DFT results

Task: estimate the r2SCAN meta-GGA result for F_i at the Ga core of the full 60° dislocation in gallium arsenide (GaAs) in F-43m, no. 216 (Burgers vector 1/2⟨110⟩, line along ⟨110⟩, glide plane (111), core structure: glide set, with a 5/7 ring and a single period, one defect per 16.0 Å of line).
Answer: dNN(F), bulk, q = -1 2.30 Å and Löwdin atomic charge on F in the bulk (q = -1) -0.52 e